Computed values

When a hafnium-for-indium substitution next to a vacant indium site in bixbyite In2O3 is calculated with DFT-HSE06 (remark: Hf_In–v_In(+2) can rearrange into a lower defect; the host may rearrange around Hf_In–v_In(+2); shallow levels aren't counted), the most positive stable charge state is 2 e. We ran DFT-HSE06 on a barium-for-hafnium substitution next to a niobium-for-hafnium substitution in monoclinic HfO2 in #14 (remark: the host may rearrange around Ba_Hf–Nb_Hf(+2); a lower state of Ba_Hf–Nb_Hf(+2) may be missing; shallow levels aren't counted) and found that its most positive stable charge state is 2 e. When La on Ca's site next to Y on Ca's site in CaF2 in Fm-3m is calculated with DFT-HSE06 (remark: shallow levels aren't counted), the most positive stable charge state is 2 e. When a fluorine-for-oxygen substitution next to a vacant tin site in rutile O2Sn is calculated with DFT-HSE06 (remark: F_O–v_Sn(+2) can rearrange into a lower defect; the host may rearrange around F_O–v_Sn(+2); a lower state of F_O–v_Sn(+2) may be missing; F_O–v_Sn can rearrange into a lower defect; shallow levels aren't counted), the most positive stable charge state is 2 e. When a substitutional sulfur dopant next to a substitutional sulfur dopant in C in #227 is calculated with DFT-HSE06 (remark: S_C–S_C(+3) may not be converged; shallow levels aren't counted), the most positive stable charge state is 3 e. We ran DFT-HSE06 on a vacant gallium site next to hydrogen at an interstitial site in GaInO4Zn in #10 (ordered alloy) (remark: the host may rearrange around v_Ga–H_i(+1); shallow levels aren't counted) and found that its most positive stable charge state is 1 e. When a carbon-for-aluminum substitution next to a hafnium-for-aluminum substitution in sapphire (Al2O3) is calculated with DFT-HSE06 (remark: shallow levels aren't counted), the most positive stable charge state is 2 e. When a strontium-for-zirconium substitution next to an yttrium-for-zirconium substitution in baddeleyite (O2Zr) is calculated with DFT-HSE06 (remark: the host may rearrange around Sr_Zr–Y_Zr(0); shallow levels aren't counted), the most positive stable charge state is 0 e. We ran DFT-HSE06 on a gallium-on-arsenic antisite defect next to lithium at an interstitial site in AsGa (remark: shallow levels aren't counted) and found that its most positive stable charge state is 1 e and its min. stable charge state is -1 e. We ran DFT-HSE06 on a hafnium-for-silicon substitution next to a vacant silicon site in α-quartz O2Si in #154 (remark: a lower state of Hf_Si–v_Si(+1) may be missing; Hf_Si–v_Si can rearrange into a lower defect; shallow levels aren't counted) and found that its most positive stable charge state is 1 e. We ran DFT-HSE06 on a lithium-for-beryllium substitution next to a vacant beryllium site in wurtzite BeO in #186 (remark: Li_Be–v_Be(+2) can rearrange into a lower defect; the host may rearrange around Li_Be–v_Be(+2); Li_Be–v_Be can rearrange into a lower defect; shallow levels aren't counted) and found that its most positive stable charge state is 2 e. We ran DFT-HSE06 on Be on Ga's site next to a vacancy of N in wurtzite GaN in P63mc (remark: shallow levels aren't counted) and found that its most positive stable charge state is 2 e and its min. stable charge state is 0 e. We ran DFT-HSE06 on an iron-for-aluminum substitution in AlN (remark: shallow levels aren't counted) and found that its most positive stable charge state is 1 e and its min. stable charge state is -1 e. We ran DFT-HSE06 on a nitrogen-for-phosphorus substitution next to a vacant phosphorus site in InP (remark: shallow levels aren't counted) and found that its most positive stable charge state is 3 e and its min. stable charge state is -1 e. When a lithium-for-magnesium substitution next to hydrogen at an interstitial site in MgO is calculated with DFT-HSE06 (remark: shallow levels aren't counted), the most positive stable charge state is 0 e and the min. stable charge state is -2 e. When a lanthanum-for-zirconium substitution in ordered Hf0.5Zr0.5O2 in #7 (ordered alloy) is calculated with DFT-HSE06 (remark: the host may rearrange around La_Zr(+2); shallow levels aren't counted), the most positive stable charge state is 2 e. We ran DFT-HSE06 on a magnesium-for-zinc substitution next to a vacant zinc site in OZn (remark: shallow levels aren't counted) and found that its most positive stable charge state is 1 e and its min. stable charge state is -2 e. We ran DFT-HSE06 on a vacant silicon site in 3C-CSi (remark: v_Si(+1) can rearrange into a lower defect; v_Si can rearrange into a lower defect; shallow levels aren't counted) and found that its most positive stable charge state is 1 e. We ran DFT-HSE06 on an aluminum-for-boron substitution next to a carbon-for-nitrogen substitution in h-BN in #194 (remark: shallow levels aren't counted) and found that its most positive stable charge state is 1 e and its min. stable charge state is -1 e. When a substitutional platinum dopant next to a substitutional sulfur dopant in Si is calculated with DFT-HSE06 (remark: shallow levels aren't counted), the most positive stable charge state is 2 e and the min. stable charge state is -2 e. We ran DFT-HSE06 on a tin-for-silicon substitution in beta-N4Si3 (remark: shallow levels aren't counted) and found that its most positive stable charge state is 0 e and its min. stable charge state is -2 e. We ran DFT-HSE06 on an aluminum-for-yttrium substitution in cubic O3Y2 in #206 (remark: shallow levels aren't counted) and found that its most positive stable charge state is 2 e and its min. stable charge state is -1 e. When F on S's site next to W on Mo's site in 2H-MoS2 in P63/mmc is calculated with DFT-HSE06 (remark: shallow levels aren't counted), the most positive stable charge state is 1 e and the min. stable charge state is -1 e. When C on O's site in β-Ga2O3 in C2/m is calculated with DFT-HSE06 (remark: C_O(+5) may not be converged; shallow levels aren't counted), the most positive stable charge state is 5 e.